Calculated properties

Formula  Case  Functional  Remark  Mean length of the bonds involved in the stretch [Å]
Si0.5Ge0.5(100) decorated with OH on each dimer's Si atom and H on its Ge atom, zigzag along the row  band of the Si-O stretch of OH bonded to Si (mixed with the bend of OH bonded to Si; motion of the slab's own bonds; the lower in wavenumber of 2 such; 3 modes per cell) at the reacting site before the step O-H* + SiMe3(NMe2) → O-SiMe3* + HNMe2, 1.2 nm² cell  DFT (PBEsol)  one random arrangement of the alloy  1.670